Simulation summary

crystal; symmetry; functional; result
Cs1 Mn1 Se3 Y1; Cmcm, orthorhombic; r²SCAN; "maximum local magnetic moment 4.15 Bohr magnetons; volume magnetization μ_0M 0.00 T; FM stabilisation energy against the most favourable competing order -63 meV per magnetic atom"
Co5 Mg1 Ti4; R-3m, rhombohedral; GGA-PBEsol; "maximum local magnetic moment 0.77 Bohr magnetons; volume magnetization μ_0M 0.24 T; magnitude of the spin polarization at the Fermi level 32 %; FM stabilisation energy against the most favourable competing order 5 meV per magnetic atom"